Crystal  Symmetry  Case  Theory  Result  lab value
Ba2AlNbO6  Fm-3m  -1.2% uniaxial strain along [111]  HSE06+BSE  ground-state direct-exciton binding energy 0.726 eV; refractive index at 589 nm including excitonic effects 2.259  -
pyrochlore Sc2Si2O7  Fd-3m  -  HSE06+BSE  ground-state direct-exciton binding energy 0.796 eV; energy of the first bright exciton 5.104 eV; refractive index at 589 nm including excitonic effects 2.066  Sc2Si2O7 (thortveitite, C2/m): refractive index = 1.809 (single crystal, at 589 nm, greatest principal value)
Ag3 S1 Se3 Ta1  R3m, No. 160  biaxially strained by -2.25% in the (0001) plane, cell otherwise fixed  HSE06+BSE  ground-state direct-exciton binding energy 0.551 eV  -
rock-salt CaO  Fm-3m  +1.6% uniaxial strain along [110], other dimensions held  HSE06+BSE  ground-state direct-exciton binding energy 0.481 eV; energy of the first bright exciton 5.156 eV; refractive index at 589 nm including excitonic effects 2.018  unstrained CaO (Fm-3m): refractive index = 1.838 (free lime in clinker)
Ca1 F6 Ge1  Fm-3m, No. 225  under 4 GPa  HSE06+BSE  ground-state direct-exciton binding energy 3.062 eV; energy of the first bright exciton 7.008 eV; refractive index at 589 nm including excitonic effects 1.442  -
barium metaniobate  C2/m, No. 12  -  HSE06+BSE  ground-state direct-exciton binding energy 0.990 eV; refractive index at 589 nm including excitonic effects 2.106  -
wolframite InTaO4  P2/c  -  HSE06+BSE  ground-state direct-exciton binding energy 0.538 eV; refractive index at 589 nm including excitonic effects 2.251  -
AcKSe2 (actinium potassium selenide)  R-3m, No. 166  -  HSE06+BSE  ground-state direct-exciton binding energy 0.482 eV; energy of the first bright exciton 3.141 eV; refractive index at 589 nm including excitonic effects 2.504  -
cubic potassium zinc fluoride  -  (001) plane strained biaxially by +1.5%  G0W0+BSE  ground-state direct-exciton binding energy 1.202 eV; energy of the first bright exciton 8.478 eV; refractive index at 589 nm including excitonic effects 1.504  unstrained KZnF3 (Pm-3m): refractive index = 1.53 (at 589 nm)
RbLi2F3 (rubidium lithium fluoride)  Immm, No. 71  -  HSE06+BSE  ground-state direct-exciton binding energy 1.686 eV; energy of the first bright exciton 7.930 eV; refractive index at 589 nm including excitonic effects 1.530  -
Mg1 O8 P2 Pb1  C2/m, No. 12  in the MgSnP2O8 lattice  HSE06+BSE  ground-state direct-exciton binding energy 0.713 eV  -
Ag1 Cs1 F6 Si1  P312, No. 149  -  HSE06+BSE  ground-state direct-exciton binding energy 3.171 eV  -
Li2ZnF4  I4/mmm  -  HSE06+BSE  ground-state direct-exciton binding energy 2.023 eV; energy of the first bright exciton 6.288 eV; refractive index at 589 nm including excitonic effects 1.488  -
scheelite-type SrMoO4  I41/a  -  G0W0+BSE  ground-state direct-exciton binding energy 1.749 eV; energy of the first bright exciton 4.597 eV; refractive index at 589 nm including excitonic effects 1.959  refractive index = 1.91 (at 589 nm)
C2 Mg1 Na2 O6  R-3m, No. 166  -  HSE06+BSE  ground-state direct-exciton binding energy 2.301 eV; refractive index at 589 nm including excitonic effects 1.642  C2 Mg1 Na2 O6 (eitelite, R-3): refractive index = 1.605 (at 589 nm, in the basal plane)
ordered K0.5Rb0.5HI2  I422, No. 97  -  HSE06+BSE  ground-state direct-exciton binding energy 0.656 eV; energy of the first bright exciton 4.157 eV; refractive index at 589 nm including excitonic effects 2.125  -